1. Mg2ZnTe3 (Cc): r2SCAN meta-GGA bulk modulus 41 GPa
2. Li3CrO4 (Pmn21): r2SCAN+U shear modulus of elasticity 35 GPa, Young modulus 89 GPa
3. HfNiSi (Pnma): r2SCAN meta-GGA E_f -0.9 eV per atom
4. Sc16Ge15SiO56 (R-3m): HSE06 hybrid DFT theoretical energy gap 5.6 eV
5. Co2RuSn (Fm-3m): r2SCAN meta-GGA theoretical energy gap 0.0 eV
6. Zn2SnSiN4 (Pc): r2SCAN+rVV10 average volume per atom 12 Å^3/atom
7. La2Rh2Cd(3 1 0) surface (P4/mbm): DFT-LDA workfunction 3.4 eV
8. ScZr2In (I4/mmm): r2SCAN meta-GGA E_surf for the lowest-energy termination of the most easily formed face 0.98 J m⁻², electron work function for the energetically most favorable surface orientation and termination 3.55 eV
9. Ba3Pt2O7 (Cc): r2SCAN+rVV10 (remark: the magnetic order is undecided) maximum local magnetic moment 0.32 μB, magnetisation μ_0M 0.06 T, energetic preference for ferromagnetism over the lowest-lying alternative ordering 2 meV per magnetic atom
10. Mn4Fe3Al (P4mm): r2SCAN meta-GGA magnetic moment per atom 0.0 μB per atom
11. beta-Rh2As(2 1 0) surface: r2SCAN meta-GGA workfunction 4.8 eV
12. Fe5Co2 (R-3m): r2SCAN meta-GGA E_f -0.1 eV per atom
13. Ti4GeSi3 (P21/m), dilute Ag impurity: r2SCAN meta-GGA solution energy of Ag on the Ge site 2.14 eV, E_sol(Ag_Ge) at the solubility limit 2.14 eV, misfit volume of substitutional silver on the germanium sublattice 5.8 Å³
14. Cd2ZnTe3 (Cc): an optimally tuned hybrid (PBE-based, with a spin-orbit correction) theoretical difference between the minimum direct gap and the fundamental gap with the optimally tuned hybrid functional 0.00 eV
15. MnAl2O4 spinel (Fd-3m): r2SCAN+U+rVV10 magnetic moment per atom 0.0 μB per atom
16. CdAlSbTe (R3m): HSE06 hybrid DFT theoretical energy gap 1.8 eV
17. Ti2WRh9 (R3m): r2SCAN meta-GGA E_f -0.5 eV per atom
18. PrPt5 (P6/mmm): r2SCAN+rVV10 Wulff shape elongation 1.1, flatness of the Wulff construction 1, area fraction of the dominant facet family in the Wulff shape 27 %, mean surface energy of the equilibrium morphology 2.09 J m⁻², formation energy of a 5 nm nanoparticle -0.461 eV per atom, particle sphericity from the Wulff construction 0.98
19. ZnSe: r2SCAN+rVV10 magnetic moment per atom 0.0 μB per atom
20. Cu2Ga2Se3S (C2), neutral vacancy on the Cu sublattice (V_{Cu}), Cu-rich growth conditions: r2SCAN meta-GGA formation energy E_f 0.3 eV
21. PbZn7In16O32 (P-43m): r2SCANh average volume per atom 13 Å^3/atom
22. Li2Nb4O11 (C2/c): r2SCAN meta-GGA magnetic moment per atom 0.0 μB per atom
23. In5As3S3 (Pmm2): r2SCAN+rVV10 magnetic moment per atom 0.0 μB per atom
24. Dy3Sb5O12 (I-43m), (111) surface: r2SCAN meta-GGA (remark: may be polar) surface energy 0.9 J m⁻²
25. SrEuO2 (R-3m): r2SCAN meta-GGA density 6.77 g/cm^3, energy relative to competing phases 20 meV atom⁻¹, cohesive energy (E_coh) 5.40 eV per atom, DOS at the Fermi level 0.35 per eV per atom
26. BaSnO3 (R-3): r2SCAN meta-GGA bulk modulus 104 GPa; vs experiment: BaSnO3 (cubic, Pm-3m): bulk modulus = 146 GPa (ceramic)
27. huntite-type SmAl3(BO3)4: r2SCAN meta-GGA separation between the STH level and the top of the valence band 2.47 eV, E_ST (hole) 0.999 eV
28. LiCuSe2 (P21/c), (001) surface: HSE06, as a correction to r2SCAN+rVV10 E_vac − E_VBM (HSE06) 4.89 eV, E_vac − E_CBM (HSE06, most stable face) 3.55 eV
29. Hg3ZnS4 (P-43m): r2SCAN+rVV10 shear modulus of elasticity 17 GPa, Young modulus 46 GPa
30. Sc4TeS2(1 3 1) surface (Cmcm): r2SCAN+rVV10 workfunction 3.3 eV
31. NiAs-type ZrTe(10-10) surface: r2SCAN meta-GGA surface energy 0.8 J m⁻²
32. GaCrO3 (R-3), ion: O, by: vacancy, directions: 3: r2SCAN+U (on a learned potential's structures, which DFT didn't relax again where its forces were small, with any size correction from that potential's own relaxations) E_m (O vacancy, 3D) 1.68 eV